Task: estimate the GGA-PBE result for NbMoN2 [P6_3/mmc, no. 194] (+2.4% strain along [0001], no Poisson relaxation).
Answer: density of states within about 0.2 eV of the Fermi energy 0.353 states/eV per atom, elastic strain energy 12.41 meV per atom and uniaxial stress (+ tensile, − compressive) 15.76 GPa